DFT results

RPBE//rev-vdW-DF2 gives the cyclo-BBB adsorption structure on Ru(0001) (remark: the same calculation in rev-vdW-DF2 missed its lab check; some starts fell apart, so it may be short-lived) a formation energy (reference species: BH3(g), H2(g)) of -2.35 eV. r2SCAN+rVV10//rev-vdW-DF2 predicts that adsorbed RhCl(CO) on Rh(211) (remark: the same calculation in rev-vdW-DF2 missed its lab check; the slab's lower magnetic state isn't used) has a formation energy referenced to solid Rh and gas-phase CH4, H2O, HCl and H2 of -0.54 eV. rev-vdW-DF2 gives CH2OH adspecies on the Si termination of Mo5Si3(110) (remark: this method missed its lab check) a formation energy taking CH4(g), H2O(g) and H2(g) as reference states of 0.87 eV. rev-vdW-DF2 predicts that SiClI adsorbed on Mo/Si-terminated tetragonal MoSi2(110) (remark: this method missed its lab check; some starts fell apart, so it may be short-lived) has a formation energy relative to HCl(g), SiH4(g), HI(g) and H2(g) of -2.97 eV. HISS gives F on O's site in amorphous InGaZnO4 (at an O site originally bonded to Ga at 1.92 Å, Zn at 2.00 Å, Ga at 2.11 Å, In at 2.25 Å, Fermi level at the conduction band minimum, against ½F2 and ½O2) (remark: a learned potential made the glass; not checked against measurements; one site in one model) a formation energy at charge +1 of -0.53 eV and a formation energy at charge -1 of 0.40 eV. optB88-vdW//rev-vdW-DF2 predicts that AlH(N(CH3)2)* on Mo(110) (remark: the same calculation in rev-vdW-DF2 missed its lab check; a bond is so stretched that an adsorbate may be little more than its pieces) has a formation energy relative to Al(s), CH4(g), NH3(g) and H2(g) of -0.43 eV. RPBE//rev-vdW-DF2 predicts that the surface species SiCl2OCH(CH2N(CH3)2)(CH3) on Si-terminated NiSi2(111) (remark: the same calculation in rev-vdW-DF2 missed its lab check) has a formation energy (against CH4(g), NH3(g), H2O(g), SiH4(g), HCl(g) and H2(g)) of 3.77 eV. DFT-HSE06 predicts that a Si vacancy near the interface of pseudomorphic Si0.5Ge0.5 on Si(001) (3.5 Å into the Si0.5Ge0.5 from interface 1, at a site bonded to 2 Ge + 2 Si, Fermi level at the VBM of Si0.5Ge0.5, against Si) (remark: one site in one model; not checked against measurements) has a formation energy of the defect with charge q = 0 of 3.19 eV, a formation energy of the defect with charge q = -1 of 3.56 eV and a formation energy of the defect with charge q = -2 of 4.07 eV. HISS gives V_O near the a-SiO2/a-InGaZnO4 interface, model 2 (0.5 Å into the amorphous InGaZnO4 from interface 1, at a site bonded to 1 In + 1 Si + 1 Zn, Fermi level at the VBM of amorphous InGaZnO4, against O2 molecules) (remark: one site in one model; includes a wider rearrangement of the stack; not converged with the cell's size; not checked against measurements) a formation energy of the defect with charge q = +1 of 1.94 eV and a formation energy of the defect with charge q = 0 of 5.04 eV. HISS predicts that a single N2 molecule in an interstitial position in amorphous 1:2 In-Ga oxide (at a site beside a void where it rests at charge 0 as an N2 molecule, with N bonded to In at 2.56 Å, and N bonded to no metal, Fermi level at the conduction band minimum, against N2 gas) (remark: a learned potential made the glass; not checked against measurements; without dispersion; one site in one model) has a formation energy at charge 0 of 1.80 eV. DD-PBE0 gives interstitial O in a non-crystalline In-Ga-Zn mixed oxide (In:Ga:Zn = 4:2:3 by moles of metal) (at a site where it rests at charge 0 as a peroxide ion, with O bonded to In at 2.12 Å, In at 2.20 Å, In at 2.55 Å, and O bonded to Zn at 1.94 Å, In at 2.18 Å, Ga at 2.23 Å, Fermi level at the conduction band minimum, against ½O2) (remark: a learned potential made the glass; not checked against measurements, and a related check on crystals missed; one site in one model) a formation energy at charge 0 of 0.86 eV. DD-PBE0 gives fluorine incorporated in place of oxygen in an amorphous oxide of In, Ga and Zn in the atomic ratio 10:1:1 (mean over sites, Fermi level at the conduction band minimum, against ½F2 and ½O2) (remark: a learned potential made the glass; not checked against measurements; some sites trap no further electrons) a formation energy at charge +1 of -1.09 eV.